{"formula": "3R-Lu2CCl2", "case": "pressurized to 1 GPa", "xc": "r2SCAN+D4", "hole mass (harmonic mean over directions) [m_e]": 0.977}
{"formula": "C16H12O2Se9", "sg": "P-1", "xc": "HSE06+D3(BJ)", "theoretical smallest direct gap [eV]": 1.944, "hole mass (harmonic mean over directions) [m_e]": 2.012}
{"formula": "Pb7Se6Te", "sg": "R3m, No. 160", "xc": "DFT-r2SCAN", "volume [Å³ per atom]": 39.1}
{"formula": "La2AgP2O", "sg": "C2/m", "xc": "SevenNet-0 (machine-learned potential)", "bulk modulus [GPa]": 79}
{"formula": "C14H4Cl6N4", "sg": "P-1, No. 2", "xc": "DD-RSH-CAM", "theoretical band gap [eV]": 4.57}
{"formula": "HfW2Se8", "sg": "P-3m1", "xc": "AK13", "hole mass (harmonic mean over directions) [m_e]": 0.791}
{"formula": "CdMg7S6Se2", "sg": "P3m1, No. 156", "xc": "DFT-PBEsol", "remark": "without LO-TO splitting", "highest zone-center phonon [cm⁻¹]": 400}
{"formula": "WCo7", "sg": "Fm-3m, No. 225", "case": "under biaxial strain of -1% in the (001) plane", "xc": "v2-sregTM", "theoretical band gap [eV]": 0.00}
{"formula": "CdHg2ZnTe4", "sg": "R3m, No. 160", "xc": "PET-MAD-S 1.6 (machine-learned potential)", "formation energy [eV per atom]": -0.19}
{"formula": "BSb", "sg": "P42/mnm", "xc": "SOGGA", "theoretical smallest direct gap [eV]": 0.651}
{"formula": "C6H4ClN3", "sg": "P-1", "case": "at 1.5 GPa", "xc": "HSE06+D3(BJ)", "electron effective mass [electron masses]": 2.99}
{"formula": "As4Te3", "sg": "R-3m", "case": "-0.8% biaxial strain in the (0001) plane", "xc": "DFT-HSE06", "remark": "doubtful", "density of states within about 0.2 eV of the Fermi level [states/eV per atom]": 0.097}